Relaxed structures from a DFT study of Sn(NMe2)4 adsorbed on amorphous HfO2 with 6.7 F per nm²

They can include metastable forms and reference structures, such as a clean host or a free molecule. Learned potentials proposed many of the starting structures, and made any amorphous part.

A slab (C8F8H30Hf28N4O55Sn), relaxed in r2SCAN+rVV10 with the first 49 atoms held:
134
Lattice="11.0452 0 0 -0.3012 10.8186 0 0 0 37" pbc="T T F"
H 3.936 6.808 5
O 4.146 7.473 5.655
H 0.503 1.544 6.021
H 2.618 3.776 6.006
O 1.034 0.885 6.479
O 1.971 3.436 6.627
H 6.892 8.544 6.691
O 1.544 9.102 6.869
O 9.528 8.735 7.066
Hf 3.057 7.979 7.209
H 4.377 10.627 7.22
O 2.018 6.307 7.3
O 4.565 9.685 7.311
O 6.901 8.257 7.61
Hf -0.088 9.996 7.559
O 10.165 4.413 7.75
Hf 2.333 1.742 7.914
O 4.261 1.958 7.916
Hf 1.026 4.792 7.981
H 6.879 6.044 7.958
O 9.872 0.572 8.287
O 6.962 5.309 8.578
O 7.571 2.533 8.751
Hf 8.725 8.243 8.782
O 1.72 0.124 8.932
Hf 5.617 9.168 9.042
O 1.548 3.061 9.13
Hf 8.717 4.309 9.109
O 3.958 7.954 9.117
Hf 5.618 2.347 9.356
O 9.403 6.454 9.389
O 10.53 9.066 9.431
O 5.564 0.263 9.567
Hf 8.797 1.012 9.78
O 7.66 9.826 9.836
O 0.983 5.385 9.872
O 5.046 4.194 9.951
O 6.887 7.56 9.973
O 9.74 2.813 10.215
Hf 6.206 5.764 10.69
O 1.466 8.172 10.661
Hf 0.733 10.249 10.7
Hf -0.152 6.857 10.828
Hf 0.517 3.438 10.92
O 7.726 4.499 10.956
O 4.279 2.079 11.061
O 6.846 1.814 11.203
Hf 3.387 7.977 11.179
O 5.192 9.052 11.168
O 9.966 0.179 11.243
O 0.991 1.501 11.351
O 4.185 6.148 11.371
O 10.294 5.043 11.606
O 2.783 10.191 11.573
Hf 5.171 0.313 11.661
Hf 4.034 3.947 11.825
O 9.405 8.121 11.81
Hf 7.38 8.73 11.751
O 2.047 4.1 12.192
O 6.876 6.844 12.382
Hf 7.38 3.174 12.616
O 6.691 10.461 12.562
O 5.777 4.391 12.663
O 0.426 9.896 12.718
O 0.403 6.853 12.923
Hf 10.738 1.067 12.97
O -0.051 3.147 13.243
O 2.96 8.109 13.237
O 8.801 1.771 13.293
O 4.412 0.203 13.545
O 3.794 2.771 13.585
Hf 10.301 5.122 13.588
Hf 10.132 8.605 13.749
Hf 2.236 10.123 13.721
O 8.313 4.729 13.756
O 7.893 8.661 13.931
O 1.511 1.196 14.039
O 6.46 1.919 14.147
Hf 1.917 3.297 14.129
Hf 7.515 6.617 14.231
Hf 7.854 0.246 14.26
O 9.553 10.505 14.299
O 3.29 5.244 14.378
Hf 1.876 6.874 14.395
O 9.503 6.81 14.623
F 5.488 7.171 14.685
O 0.837 5.022 14.854
O 0.922 8.614 14.871
Hf 4.643 1.616 15.002
H 9.327 2.881 15.617
F 5.938 10.628 15.561
F 2.977 10.772 15.595
F 5.191 3.678 15.664
Hf 4.625 5.619 15.731
F 2.838 2.664 15.909
F 6.792 5.641 15.931
H 7.622 3.05 16.025
F 3.166 7.162 16.035
H 10.591 0.94 16.333
C 8.566 2.624 16.361
N 8.484 1.149 16.458
H 5.135 8.727 16.781
C 9.772 0.643 16.992
H 9.461 10.371 17.03
H 8.858 3.087 17.308
N 5.086 1.393 17.413
H 6.079 7.371 17.441
F 4.256 5.434 17.602
C 5.715 8.388 17.639
H 3.747 10.353 17.638
Sn 6.965 0.44 17.737
H 3.084 0.974 17.947
H 5.911 3.31 17.855
N 6.865 9.246 17.864
H 9.969 1.034 17.997
C 4.071 0.526 18.078
H 4.165 3.174 18.069
C 5.113 2.652 18.194
H 8.199 7.781 18.532
H 5.047 8.305 18.511
C 7.735 8.706 18.899
H 4.277 0.451 19.152
H 8.766 2.665 19.226
H 8.527 9.409 19.154
H 5.258 2.443 19.259
N 7.553 0.993 19.624
H 7.199 8.455 19.826
C 8.117 2.269 20.005
H 7.358 3.035 20.235
H 6.014 10.295 20.404
C 6.78 0.417 20.709
H 8.733 2.146 20.906
H 5.981 1.084 21.071
H 7.431 0.198 21.568

A slab (C8F8H30Hf28N4O55Sn), relaxed in r2SCAN+rVV10 with the first 49 atoms held:
134
Lattice="11.0452 0 0 -0.3012 10.8186 0 0 0 37" pbc="T T F"
H 3.936 6.808 5
O 4.146 7.473 5.655
H 0.503 1.544 6.021
H 2.618 3.776 6.006
O 1.034 0.885 6.479
O 1.971 3.436 6.627
H 6.892 8.544 6.691
O 1.544 9.102 6.869
O 9.528 8.735 7.066
Hf 3.057 7.979 7.209
H 4.377 10.627 7.22
O 2.018 6.307 7.3
O 4.565 9.685 7.311
O 6.901 8.257 7.61
Hf -0.088 9.996 7.559
O 10.165 4.413 7.75
Hf 2.333 1.742 7.914
O 4.261 1.958 7.916
Hf 1.026 4.792 7.981
H 6.879 6.044 7.958
O 9.872 0.572 8.287
O 6.962 5.309 8.578
O 7.571 2.533 8.751
Hf 8.725 8.243 8.782
O 1.72 0.124 8.932
Hf 5.617 9.168 9.042
O 1.548 3.061 9.13
Hf 8.717 4.309 9.109
O 3.958 7.954 9.117
Hf 5.618 2.347 9.356
O 9.403 6.454 9.389
O 10.53 9.066 9.431
O 5.564 0.263 9.567
Hf 8.797 1.012 9.78
O 7.66 9.826 9.836
O 0.983 5.385 9.872
O 5.046 4.194 9.951
O 6.887 7.56 9.973
O 9.74 2.813 10.215
Hf 6.206 5.764 10.69
O 1.466 8.172 10.661
Hf 0.733 10.249 10.7
Hf -0.152 6.857 10.828
Hf 0.517 3.438 10.92
O 7.726 4.499 10.956
O 4.279 2.079 11.061
O 6.846 1.814 11.203
Hf 3.387 7.977 11.179
O 5.192 9.052 11.168
O 9.968 0.177 11.242
O 0.991 1.5 11.348
O 4.185 6.147 11.37
O 10.294 5.043 11.605
O 2.784 10.191 11.576
Hf 5.174 0.314 11.662
Hf 4.034 3.946 11.825
O 9.405 8.119 11.808
Hf 7.38 8.729 11.751
O 2.048 4.098 12.19
O 6.87 6.846 12.386
Hf 7.378 3.176 12.614
O 6.696 10.464 12.558
O 5.773 4.39 12.668
O 0.424 9.892 12.716
O 0.402 6.853 12.924
Hf 10.741 1.068 12.968
O -0.049 3.148 13.241
O 2.959 8.102 13.237
O 8.805 1.78 13.281
O 4.425 0.182 13.553
O 3.793 2.761 13.585
Hf 10.298 5.124 13.587
O 8.31 4.737 13.747
Hf 10.13 8.604 13.747
Hf 2.234 10.117 13.719
O 7.896 8.665 13.924
O 1.512 1.194 14.03
O 6.455 1.912 14.147
Hf 1.915 3.298 14.128
Hf 7.509 6.618 14.236
Hf 7.86 0.258 14.252
O 9.556 10.508 14.303
O 3.282 5.223 14.38
Hf 1.877 6.869 14.399
O 9.5 6.812 14.625
F 5.472 7.149 14.689
O 0.833 5.023 14.854
O 0.924 8.61 14.871
Hf 4.635 1.605 15.001
H 9.296 2.963 15.494
F 6.014 10.606 15.595
F 2.959 10.775 15.588
F 5.178 3.641 15.694
Hf 4.624 5.591 15.734
F 2.821 2.652 15.906
F 6.773 5.594 15.907
H 7.624 3.146 16.019
F 3.172 7.139 16.04
H 10.626 1.075 16.286
C 8.589 2.723 16.294
N 8.517 1.253 16.425
H 7.277 8.062 16.563
H 5.607 8.635 16.729
C 9.816 0.777 16.958
H 9.53 10.507 17.019
H 8.952 3.199 17.21
C 6.492 8.352 17.294
N 5.072 1.325 17.405
H 3.98 10.158 17.538
F 4.302 5.431 17.615
Sn 7.027 0.56 17.758
H 3.143 0.625 17.931
H 5.666 3.3 17.944
H 6.268 7.455 17.887
C 4.181 0.303 18.03
H 10.015 1.194 17.953
H 3.936 2.982 18.05
C 4.924 2.555 18.219
N 6.945 9.411 18.156
H 8.892 8.582 18.356
C 8.075 8.992 18.97
H 4.412 0.194 19.097
H 8.395 3.09 19.066
H 5.033 2.33 19.285
H 8.469 9.826 19.549
N 7.541 1.245 19.617
H 7.765 8.203 19.668
C 7.915 2.611 19.917
H 7.058 3.237 20.213
H 6.286 10.419 20.522
C 6.901 0.618 20.759
H 8.631 2.627 20.75
H 6.018 1.176 21.111
H 7.604 0.565 21.603

A slab (C8F8H30Hf28N4O55Sn), relaxed in r2SCAN+rVV10 with the first 49 atoms held:
134
Lattice="11.0452 0 0 -0.3012 10.8186 0 0 0 37" pbc="T T F"
H 3.936 6.808 5
O 4.146 7.473 5.655
H 0.503 1.544 6.021
H 2.618 3.776 6.006
O 1.034 0.885 6.479
O 1.971 3.436 6.627
H 6.892 8.544 6.691
O 1.544 9.102 6.869
O 9.528 8.735 7.066
Hf 3.057 7.979 7.209
H 4.377 10.627 7.22
O 2.018 6.307 7.3
O 4.565 9.685 7.311
O 6.901 8.257 7.61
Hf -0.088 9.996 7.559
O 10.165 4.413 7.75
Hf 2.333 1.742 7.914
O 4.261 1.958 7.916
Hf 1.026 4.792 7.981
H 6.879 6.044 7.958
O 9.872 0.572 8.287
O 6.962 5.309 8.578
O 7.571 2.533 8.751
Hf 8.725 8.243 8.782
O 1.72 0.124 8.932
Hf 5.617 9.168 9.042
O 1.548 3.061 9.13
Hf 8.717 4.309 9.109
O 3.958 7.954 9.117
Hf 5.618 2.347 9.356
O 9.403 6.454 9.389
O 10.53 9.066 9.431
O 5.564 0.263 9.567
Hf 8.797 1.012 9.78
O 7.66 9.826 9.836
O 0.983 5.385 9.872
O 5.046 4.194 9.951
O 6.887 7.56 9.973
O 9.74 2.813 10.215
Hf 6.206 5.764 10.69
O 1.466 8.172 10.661
Hf 0.733 10.249 10.7
Hf -0.152 6.857 10.828
Hf 0.517 3.438 10.92
O 7.726 4.499 10.956
O 4.279 2.079 11.061
O 6.846 1.814 11.203
Hf 3.387 7.977 11.179
O 5.192 9.052 11.168
O 9.966 0.178 11.241
O 0.99 1.5 11.347
O 4.185 6.148 11.371
O 10.293 5.044 11.605
O 2.785 10.191 11.575
Hf 5.172 0.312 11.662
Hf 4.037 3.945 11.826
O 9.405 8.119 11.809
Hf 7.379 8.731 11.752
O 2.051 4.098 12.19
O 6.873 6.845 12.38
Hf 7.38 3.175 12.615
O 6.69 10.462 12.563
O 5.777 4.394 12.668
O 0.425 9.893 12.716
O 0.406 6.851 12.924
Hf 10.736 1.067 12.967
O -0.049 3.148 13.237
O 2.961 8.105 13.237
O 8.802 1.779 13.289
O 4.421 0.196 13.551
O 3.8 2.769 13.591
Hf 10.302 5.121 13.588
Hf 10.132 8.603 13.746
Hf 2.235 10.121 13.718
O 8.314 4.728 13.756
O 7.892 8.654 13.93
O 1.508 1.197 14.028
Hf 1.917 3.296 14.126
O 6.459 1.925 14.156
Hf 7.515 6.611 14.226
Hf 7.849 0.263 14.262
O 9.547 10.502 14.291
O 3.29 5.234 14.392
Hf 1.88 6.871 14.399
O 9.502 6.809 14.623
F 5.483 7.165 14.687
O 0.837 5.02 14.853
O 0.923 8.61 14.87
Hf 4.639 1.609 15.009
F 5.974 10.633 15.601
F 2.95 10.782 15.583
H 9.47 2.878 15.668
F 5.193 3.664 15.713
Hf 4.635 5.615 15.74
F 2.822 2.653 15.901
F 6.793 5.652 15.937
H 7.75 3.102 16.004
F 3.172 7.15 16.044
H 10.615 0.862 16.348
N 8.516 1.155 16.414
C 8.663 2.628 16.365
H 7.562 8.782 16.531
C 9.769 0.607 16.99
H 5.949 8.218 16.991
H 9.42 10.339 17.061
H 8.928 3.035 17.347
N 5.011 1.352 17.432
C 6.941 8.494 17.384
H 4.118 10.112 17.496
F 4.348 5.486 17.63
Sn 6.993 0.669 17.811
H 7.385 7.6 17.837
H 3.144 0.456 17.862
C 4.202 0.233 18.001
H 9.951 1.02 17.99
H 5.275 3.395 17.955
H 3.635 2.791 18.11
C 4.686 2.538 18.255
N 6.881 9.552 18.37
H 7.055 3.565 18.984
H 4.397 0.131 19.075
H 4.86 2.337 19.318
H 5.174 8.707 19.337
N 7.592 1.591 19.523
C 6.171 9.111 19.562
C 7.613 3.022 19.746
H 8.642 3.414 19.744
H 6.743 8.315 20.056
H 8.271 10.665 20.183
H 6.057 9.931 20.273
C 8.483 0.902 20.439
H 9.495 1.338 20.422
H 7.174 3.276 20.722
H 8.118 0.975 21.473

A slab (C8F8H30Hf28N4O55Sn), relaxed in r2SCAN+rVV10 with the first 49 atoms held:
134
Lattice="11.0452 0 0 -0.3012 10.8186 0 0 0 37" pbc="T T F"
H 3.936 6.808 5
O 4.146 7.473 5.655
H 0.503 1.544 6.021
H 2.618 3.776 6.006
O 1.034 0.885 6.479
O 1.971 3.436 6.627
H 6.892 8.544 6.691
O 1.544 9.102 6.869
O 9.528 8.735 7.066
Hf 3.057 7.979 7.209
H 4.377 10.627 7.22
O 2.018 6.307 7.3
O 4.565 9.685 7.311
O 6.901 8.257 7.61
Hf -0.088 9.996 7.559
O 10.165 4.413 7.75
Hf 2.333 1.742 7.914
O 4.261 1.958 7.916
Hf 1.026 4.792 7.981
H 6.879 6.044 7.958
O 9.872 0.572 8.287
O 6.962 5.309 8.578
O 7.571 2.533 8.751
Hf 8.725 8.243 8.782
O 1.72 0.124 8.932
Hf 5.617 9.168 9.042
O 1.548 3.061 9.13
Hf 8.717 4.309 9.109
O 3.958 7.954 9.117
Hf 5.618 2.347 9.356
O 9.403 6.454 9.389
O 10.53 9.066 9.431
O 5.564 0.263 9.567
Hf 8.797 1.012 9.78
O 7.66 9.826 9.836
O 0.983 5.385 9.872
O 5.046 4.194 9.951
O 6.887 7.56 9.973
O 9.74 2.813 10.215
Hf 6.206 5.764 10.69
O 1.466 8.172 10.661
Hf 0.733 10.249 10.7
Hf -0.152 6.857 10.828
Hf 0.517 3.438 10.92
O 7.726 4.499 10.956
O 4.279 2.079 11.061
O 6.846 1.814 11.203
Hf 3.387 7.977 11.179
O 5.192 9.052 11.168
O 9.925 0.183 11.272
O 0.969 1.487 11.338
O 4.192 6.147 11.354
Hf 5.156 0.318 11.64
O 10.3 5.051 11.597
O 2.777 10.187 11.566
Hf 7.394 8.709 11.74
Hf 4.044 3.973 11.807
O 9.408 8.116 11.814
O 2.064 4.073 12.181
O 6.884 6.834 12.37
O 6.695 10.459 12.525
Hf 7.391 3.179 12.605
O 5.784 4.403 12.663
O 0.399 9.906 12.713
Hf 10.725 1.061 12.988
O 0.4 6.86 12.983
O -0.053 3.14 13.197
O 8.791 1.778 13.342
O 2.906 8.095 13.257
O 4.439 0.147 13.539
O 3.827 2.79 13.569
Hf 10.319 5.133 13.576
O 8.34 4.728 13.723
Hf 2.226 10.055 13.724
Hf 10.127 8.617 13.766
O 7.868 8.659 13.917
O 1.517 1.195 14.016
O 6.417 1.928 14.03
Hf 1.908 3.262 14.103
Hf 7.785 0.23 14.189
Hf 7.513 6.577 14.219
O 3.326 5.324 14.391
O 9.505 10.521 14.364
Hf 1.841 6.853 14.596
O 9.5 6.815 14.65
F 5.543 7.062 14.725
O 0.862 4.953 14.809
O 0.927 8.71 14.846
Hf 4.624 1.603 14.909
F 3.052 10.804 15.62
F 6.436 0.124 15.742
F 2.856 2.571 15.849
F 6.832 5.447 15.847
Hf 4.673 5.47 15.794
F 5.204 3.489 15.939
F 3.395 7.368 15.957
H 5.453 8.472 16.845
H 10.384 5.627 16.944
H 10.424 7.988 16.901
F 3.237 4.934 17.114
N 1.098 6.779 17.085
H 0.808 4.685 17.227
H 0.856 8.886 17.266
H 6.869 7.576 17.428
C 0.293 5.606 17.482
C 0.311 7.968 17.476
C 5.825 7.836 17.646
H 3.919 9.704 17.581
N 5.025 6.607 17.748
H 2.419 10.457 18.095
Sn 2.905 6.859 18.276
H 6.666 5.43 18.378
H 0.044 7.933 18.539
C 3.305 9.91 18.453
H 0.077 5.618 18.558
H 5.81 8.4 18.585
C 5.664 5.705 18.725
H 1.921 3.981 18.942
H 5.071 4.798 18.851
H 3.864 10.59 19.113
N 2.956 8.698 19.167
H 5.765 6.187 19.703
H 1.139 9.569 19.849
C 2.372 4.281 19.884
N 2.63 5.705 19.931
H 3.293 3.686 20.011
C 1.997 8.983 20.218
H 1.691 3.992 20.697
H 1.611 8.066 20.666
H 2.471 9.574 21.014
H 3.64 7.105 21.14
C 3.3 6.069 21.164
H 4.178 5.43 21.357
H 2.626 5.953 22.025
